When tungsten substituting for gallium near the interface of amorphous SiO2 on amorphous InGaZnO4, model 2 (a-InGaZnO4 side of interface 1, d = 2.5 Å) is calculated with HISS (remark: one site in one model; the glass itself may hold the carrier; includes a wider rearrangement of the stack; the same calculation in HSE06 missed its lab check), the transition level above valence band of amorphous InGaZnO4 (+3/+2) is 3.25 eV. When an O vacancy with 2 N in place of 2 O beside it near the interface of amorphous Al2O3 on amorphous InGaZnO4 (0.6 Å into the amorphous Al2O3 from interface 1) is calculated with HSE (remark: one site in one model; a metastable level; includes a wider rearrangement of the stack; this method missed its lab check), the transition level above valence band of amorphous InGaZnO4 (+3/+2) is 1.21 eV, the transition level above valence band of amorphous InGaZnO4 (+2/+1) is 1.80 eV and the transition level above valence band of amorphous InGaZnO4 (+1/0) is 1.68 eV. When Sn on Ga's site with added H near the interface of amorphous HfO2 on amorphous InGaZnO4 (6.2 Å into the amorphous InGaZnO4 from interface 1) is calculated with HSE (remark: one site in one model; a metastable level; the glass itself may hold the carrier; this method missed its lab check), the transition level above valence band of amorphous InGaZnO4 (+1/0) is 2.33 eV.